Mg2ZnTeO6 (space group Ibca, orthorhombic) / r2SCAN / density 5.12 g/cm³ / cohesive energy 4.44 eV/atom
Li2PdPb (space group F-43m, cubic) / phonons alone in r²SCAN, at 300 K / mean free path of electrons at 300 K in r2SCAN 8.7 nm